Task: estimate the LAK + Boltzmann transport with a constant mean free path result for LiYCu2P2 in P-3m1 (r2SCAN structure) (remark: the same calculation in r2SCAN missed its lab check).
Answer: ordinary RH (B ∥ a, B → 0, 295 K) -47.8 ×10⁻¹⁰ m³/C, 295 K low-field ordinary Hall coefficient (B along c, electrons negative, holes positive) 31.5 ×10⁻¹⁰ m³/C and direction-averaged ordinary low-field Hall coefficient RH at 295 K (negative for electrons) -21.4 ×10⁻¹⁰ m³/C

Q: What does LAK + Boltzmann transport with a constant mean free path give for TaNiP2 in Pnma (r2SCAN structure, axes b < a < c) (remark: the same calculation in r2SCAN missed its lab check)?
A: The ordinary RH (B ∥ a, B → 0, 295 K) is 11.6 ×10⁻¹⁰ m³/C, the initial slope dρ_H/dB of the ordinary Hall resistivity for B ∥ b at 295 K (negative if electron-like) is 3.81 ×10⁻¹⁰ m³/C, the 295 K low-field ordinary Hall coefficient (B along c, electrons negative, holes positive) is 2.50 ×10⁻¹⁰ m³/C and the direction-averaged ordinary low-field Hall coefficient RH at 295 K (negative for electrons) is 5.97 ×10⁻¹⁰ m³/C.

Task: estimate the r²SCAN + spin-orbit coupling + Boltzmann transport with a constant relaxation time result for Y6Pt13Al4 in Im-3m, cubic (r²SCAN geometry) (remark: the same calculation in r2SCAN missed its lab check on Hall coefficients for a constant mean free path).
Answer: low-field ordinary Hall constant at 295 K (positive if hole-like) -5.12 ×10⁻¹⁰ m³/C

Q: What does r²SCAN + spin-orbit coupling + Boltzmann transport with a constant relaxation time give for Mo5Ge3 in I4/mcm, tetragonal (r²SCAN geometry) (remark: the same calculation in r2SCAN missed its lab check on Hall coefficients for a constant mean free path)?
A: The ordinary RH (B ∥ a, B → 0, 295 K) is -3.66 ×10⁻¹⁰ m³/C, the 295 K low-field ordinary Hall coefficient (B along c, electrons negative, holes positive) is 2.89 ×10⁻¹⁰ m³/C and the direction-averaged ordinary low-field Hall coefficient RH at 295 K (negative for electrons) is -1.48 ×10⁻¹⁰ m³/C.

Q: What does HSE06 + Boltzmann transport with a constant relaxation time give for Rh2Si in Pnma, orthorhombic (relaxed using the r2SCAN functional, b the shortest axis and c the longest) (remark: the same calculation in r2SCAN missed its lab check on Hall coefficients for a constant mean free path)?
A: The ordinary RH (B ∥ a, B → 0, 295 K) is -0.278 ×10⁻¹⁰ m³/C, the initial slope dρ_H/dB of the ordinary Hall resistivity for B ∥ b at 295 K (negative if electron-like) is -3.35 ×10⁻¹⁰ m³/C, the 295 K low-field ordinary Hall coefficient (B along c, electrons negative, holes positive) is -3.87 ×10⁻¹⁰ m³/C and the direction-averaged ordinary low-field Hall coefficient RH at 295 K (negative for electrons) is -2.50 ×10⁻¹⁰ m³/C.

Task: estimate the r²SCAN + Boltzmann transport with a constant mean free path result for Ba (elemental barium) in Cmcm, orthorhombic (r²SCAN meta-GGA geometry, axes labelled b, c, a from longest to shortest) (remark: this method missed its lab check; the structure isn't fully relaxed; the lattice has imaginary phonons at 295 K in one or more functionals).
Answer: ordinary RH (B ∥ a, B → 0, 295 K) 1.96 ×10⁻¹⁰ m³/C, initial slope dρ_H/dB of the ordinary Hall resistivity for B ∥ b at 295 K (negative if electron-like) 8.19 ×10⁻¹⁰ m³/C, 295 K low-field ordinary Hall coefficient (B along c, electrons negative, holes positive) 24.4 ×10⁻¹⁰ m³/C and direction-averaged ordinary low-field Hall coefficient RH at 295 K (negative for electrons) 11.5 ×10⁻¹⁰ m³/C

Q: What does PBEsol + Boltzmann transport with a constant relaxation time give for LaRh6Ge4 in P-6m2, hexagonal (r²SCAN geometry) (remark: the same calculation in r2SCAN missed its lab check on Hall coefficients for a constant mean free path)?
A: The ordinary RH (B ∥ a, B → 0, 295 K) is 3.61 ×10⁻¹⁰ m³/C, the 295 K low-field ordinary Hall coefficient (B along c, electrons negative, holes positive) is -12.2 ×10⁻¹⁰ m³/C and the direction-averaged ordinary low-field Hall coefficient RH at 295 K (negative for electrons) is -1.68 ×10⁻¹⁰ m³/C.

Q: What does HSE06 + Boltzmann transport with a constant relaxation time give for YCo2Si2 in I4/mmm, tetragonal (r²SCAN geometry) (remark: the same calculation in r2SCAN missed its lab check on Hall coefficients for a constant mean free path; a component's sign depends on the scattering that is assumed)?
A: The ordinary RH (B ∥ a, B → 0, 295 K) is 4.15 ×10⁻¹⁰ m³/C, the 295 K low-field ordinary Hall coefficient (B along c, electrons negative, holes positive) is 2.40 ×10⁻¹⁰ m³/C and the direction-averaged ordinary low-field Hall coefficient RH at 295 K (negative for electrons) is 3.57 ×10⁻¹⁰ m³/C.

Task: estimate the LAK + Boltzmann transport with a constant mean free path result for LiLaBi2 in P4/nmm, tetragonal (r²SCAN geometry) (remark: the same calculation in r2SCAN missed its lab check; without dispersion, so weakly bound layers or chains may lie too far apart; so anisotropic that a polycrystal's value can lie far from the mean).
Answer: ordinary RH (B ∥ a, B → 0, 295 K) 1.40 ×10⁻¹⁰ m³/C, 295 K low-field ordinary Hall coefficient (B along c, electrons negative, holes positive) 5.76 ×10⁻¹⁰ m³/C and direction-averaged ordinary low-field Hall coefficient RH at 295 K (negative for electrons) 2.85 ×10⁻¹⁰ m³/C

Q: What does r²SCAN + spin-orbit coupling + Boltzmann transport with a constant mean free path give for HfIr3B4 in P63/m (r2SCAN structure) (remark: the same calculation in r2SCAN missed its lab check; so anisotropic that a polycrystal's value can lie far from the mean)?
A: The ordinary RH (B ∥ a, B → 0, 295 K) is -8.03 ×10⁻¹⁰ m³/C, the 295 K low-field ordinary Hall coefficient (B along c, electrons negative, holes positive) is -0.544 ×10⁻¹⁰ m³/C and the direction-averaged ordinary low-field Hall coefficient RH at 295 K (negative for electrons) is -5.54 ×10⁻¹⁰ m³/C.

Q: What does LAK + Boltzmann transport with a constant relaxation time give for YZn3 in Pnma (r2SCAN structure, axes b < a < c) (remark: the same calculation in r2SCAN missed its lab check on Hall coefficients for a constant mean free path)?
A: The ordinary RH (B ∥ a, B → 0, 295 K) is 5.70 ×10⁻¹⁰ m³/C, the initial slope dρ_H/dB of the ordinary Hall resistivity for B ∥ b at 295 K (negative if electron-like) is 0.868 ×10⁻¹⁰ m³/C, the 295 K low-field ordinary Hall coefficient (B along c, electrons negative, holes positive) is 4.74 ×10⁻¹⁰ m³/C and the direction-averaged ordinary low-field Hall coefficient RH at 295 K (negative for electrons) is 3.77 ×10⁻¹⁰ m³/C.

Task: estimate the HSE06 + Boltzmann transport with a constant relaxation time result for Li2AgSn in F-43m (r2SCAN structure) (remark: the same calculation in r2SCAN missed its lab check on Hall coefficients for a constant mean free path).
Answer: low-field ordinary Hall constant at 295 K (positive if hole-like) 2.13 ×10⁻¹⁰ m³/C